Simulation summary

ReSTe [Pm]
functional: rev-vdW-DF2
crystal density: 8.902 g/cm3
average distance from each atom to its closest neighbor: 2.496 Å
unit-cell edge length a: 6.079 Å
lattice parameter b: 3.197 Å
cell parameter along the c axis: 13.28 Å
conventional-cell β: 90.08 degrees

Cd6SSe4Te [P3m1]
functional: DFT (PBEsol)
crystal density: 5.556 g/cm3
average distance from each atom to its closest neighbor: 2.625 Å
unit-cell edge length a: 4.324 Å
cell parameter along the c axis: 21.23 Å
⟨d_NN⟩ (Cd site, 4-fold coordination): 2.652 Å

Hf2ZrSiO8 [Amm2]
functional: DFT (PBEsol)
crystal density: 7.894 g/cm3
average distance from each atom to its closest neighbor: 1.906 Å
unit-cell edge length a: 3.631 Å
lattice parameter b: 6.576 Å
cell parameter along the c axis: 10.64 Å
⟨d_NN⟩ (Si site, 4-fold coordination): 1.822 Å

CsCl-type MgPd [Pm-3m], [001] axis strained uniaxially by +1%
functional: r2SCAN meta-GGA
crystal density: 6.938 g/cm3
average distance from each atom to its closest neighbor: 2.729 Å
minimum first-shell distance around Pd: 2.729 Å
maximum first-shell bond length around palladium: 2.729 Å
average strain perpendicular to the loading direction: -0.664 %